## ZrCu3 (P63/mmc), (0001) surface, 8.4 Å film
optB88-vdW results
D(E) averaged from about 0.2 eV below to about 0.2 eV above EF: 0.761 states/eV per atom